DFT results

r2SCAN+rVV10 shifted to the HSE06 gap gives SiPBr [Pmn2₁, No. 31] a RI (long-wavelength limit) of 2.43, an optical permittivity ε_opt of 5.91, a refractive index at 589 nm of 2.57, an optical birefringence (λ → ∞) of 0.096, a refractive-index anisotropy at 589 nm of 0.151 and an Abbe number of 14.
r2SCAN+U shifted to the HSE06 gap gives La4Co3CrO12 [P-1] a RI (long-wavelength limit) of 2.35, an optical permittivity ε_opt of 5.54, a refractive index at 589 nm of 2.48, an optical birefringence (λ → ∞) of 0.034, a refractive-index anisotropy at 589 nm of 0.041 and a photon energy at which the direct absorption coefficient reaches 1 μm⁻¹ of 2.82 eV.
r2SCAN shifted to the HSE06 gap gives skutterudite Rh₂Ge₃S₃ a RI (long-wavelength limit) of 3.57, an optical permittivity ε_opt of 12.8, a refractive index at 589 nm of 4.19, an optical birefringence (λ → ∞) of 0.027, a refractive-index anisotropy at 589 nm of 0.079 and a photon energy at which the direct absorption coefficient reaches 1 μm⁻¹ of 1.41 eV.
r2SCAN shifted to the HSE06 gap gives YAcO₂S [P4mm, No. 99] a RI (long-wavelength limit) of 2.05, an optical permittivity ε_opt of 4.18, a refractive index at 589 nm of 2.10, an optical birefringence (λ → ∞) of 0.009, a refractive-index anisotropy at 589 nm of 0.009 and an Abbe number of 27.
r2SCAN+rVV10 shifted to the HSE06 gap gives C7H11N3O3 [P-1] a RI (long-wavelength limit) of 1.70, an optical permittivity ε_opt of 2.90, a refractive index at 589 nm of 1.75, an optical birefringence (λ → ∞) of 0.327, a refractive-index anisotropy at 589 nm of 0.387 and an Abbe number of 20.
r2SCAN+rVV10 shifted to the HSE06 gap gives Bi₂Te₇Cl₈ [P-1, No. 2] a RI (long-wavelength limit) of 2.91, an optical permittivity ε_opt of 8.44, a refractive index at 589 nm of 3.66, an optical birefringence (λ → ∞) of 0.665, a refractive-index anisotropy at 589 nm of 1.582 and a photon energy at which the direct absorption coefficient reaches 1 μm⁻¹ of 1.08 eV.
r2SCAN shifted to the HSE06 gap gives half-Heusler TaFeSb [F-43m] a RI (long-wavelength limit) of 4.08, an optical permittivity ε_opt of 16.7, a refractive index at 589 nm of 4.86, a photon energy at which the direct absorption coefficient reaches 1 μm⁻¹ of 2.45 eV, a calculated E_onset − Eg of 0.87 eV and a photon energy at which the direct absorption coefficient reaches 10 μm⁻¹ of 2.81 eV.
r2SCAN shifted to the HSE06 gap predicts that Na3BP2 [P21/c] has a RI (long-wavelength limit) of 2.26, an optical permittivity ε_opt of 5.12, a refractive index at 589 nm of 2.53, an optical birefringence (λ → ∞) of 0.533, a refractive-index anisotropy at 589 nm of 0.787 and an Abbe number of 5.2.
r2SCAN+rVV10 shifted to the HSE06 gap gives SrPuBr₆ [R-3, No. 148] a RI (long-wavelength limit) of 1.95, an optical permittivity ε_opt of 3.81, a refractive index at 589 nm of 2.19, an optical birefringence (λ → ∞) of 0.044, a refractive-index anisotropy at 589 nm of 0.222 and a photon energy at which the direct absorption coefficient reaches 1 μm⁻¹ of 2.11 eV.
r2SCAN+rVV10 shifted to the HSE06 gap predicts that Ba5As3H [P63/mcm] has a RI (long-wavelength limit) of 2.95, an optical permittivity ε_opt of 8.70, a refractive index at 589 nm of 3.70, an optical birefringence (λ → ∞) of 0.054, a refractive-index anisotropy at 589 nm of 0.393 and a photon energy at which the direct absorption coefficient reaches 1 μm⁻¹ of 1.42 eV.
r2SCAN shifted to the HSE06 gap predicts that SrHfO₃ [Imma, No. 74] has a RI (long-wavelength limit) of 1.95, an optical permittivity ε_opt of 3.82, a refractive index at 589 nm of 1.98, an optical birefringence (λ → ∞) of 0.017, a refractive-index anisotropy at 589 nm of 0.018 and an Abbe number of 45.
r2SCAN+U+rVV10 shifted to the HSE06 gap gives KMoCl6 [C2/c] a RI (long-wavelength limit) of 2.17, an optical permittivity ε_opt of 4.70, a refractive index at 589 nm of 2.56, an optical birefringence (λ → ∞) of 0.214, a refractive-index anisotropy at 589 nm of 0.334 and a photon energy at which the direct absorption coefficient reaches 1 μm⁻¹ of 1.55 eV.
r2SCAN shifted to the HSE06 gap predicts that Li3Ce2AgSe6 [C2/m] has a RI (long-wavelength limit) of 2.94, an optical permittivity ε_opt of 8.67, a refractive index at 589 nm of 2.46, an optical birefringence (λ → ∞) of 0.279, a refractive-index anisotropy at 589 nm of 0.810 and a photon energy at which the direct absorption coefficient reaches 1 μm⁻¹ of 1.52 eV.
r2SCAN shifted to the HSE06 gap gives Na2LiInF6 [P21/c] a RI (long-wavelength limit) of 1.42, an optical permittivity ε_opt of 2.01, a refractive index at 589 nm of 1.42, an optical birefringence (λ → ∞) of 0.006, a refractive-index anisotropy at 589 nm of 0.006 and an Abbe number of 87.
r2SCAN+rVV10 shifted to the HSE06 gap predicts that Ne [Fm-3m, No. 225] has a RI (long-wavelength limit) of 1.16, an optical permittivity ε_opt of 1.34, a refractive index at 589 nm of 1.16, an Abbe number of 270, a photon energy at which the direct absorption coefficient reaches 1 μm⁻¹ of 14.92 eV and a calculated E_onset − Eg of 0.00 eV.
r2SCAN shifted to the HSE06 gap predicts that FrLiPbO₃ [P2₁/m, No. 11] has a RI (long-wavelength limit) of 2.00, an optical permittivity ε_opt of 3.99, a refractive index at 589 nm of 2.09, an optical birefringence (λ → ∞) of 0.124, a refractive-index anisotropy at 589 nm of 0.126 and a photon energy at which the direct absorption coefficient reaches 1 μm⁻¹ of 2.80 eV.